Calculated properties

Crystal & Symmetry & Case & Functional & Remark & Result \\
\hline
(010) monoclinic AlAs$_2$In$_2$Sb surface & #8 & 10.8 Å film & optB86b-vdW & - & ionization energy 5.0 eV \\
(11-20) hexagonal AsB$_2$Nb$_4$Sn surface & #187 & 8.3 Å film & HSE06 & doubtful: it includes the strain energy of another functional's geometry & surface energy 2.7 J/m2 \\
cubic AsMnRu$_2$ & #225 & $\mathrm{Co_{Ru}}$, 1 in 16 & PBEsol & - & lattice constant a 5.945 Å; mean distance from the doped site to its 8 nearest neighbours 2.532 Å; change in volume per atom -0.641 % \\
monoclinic As$_5$In$_5$SbZn & #5 & close pair & MACE-MPA-0 (machine-learned potential) & doubtful: a label or description may not fit the structure that was computed & interaction energy of the pair (negative for attraction) 0.520 eV \\
monoclinic Co$_3$Ni$_2$Si$_9$Zn & #5 & middle pair & PET-OMAD-S (machine-learned potential) & doubtful: the cell, or its vacuum, may be too small for this result & interaction energy of the pair (negative for attraction) 0.297 eV \\
VIr3 & Pm-3m & Pd substituting for Ir, 1 in 24 & HSE06 & - & substitution energy 0.8 eV \\
rhombohedral CdSeSnTe & #160 & ultrathin sheet, 1 layer & r²SCAN+D3(BJ) & - & cleavage energy 0.3 J/m2 \\
monoclinic ordered InP$_{0.8}$Sb$_{0.2}$ & #8 & - & HSE06 & - & calculated widest gap near the Fermi level 0.709 eV; calculated gap between filled and empty levels 0.709 eV \\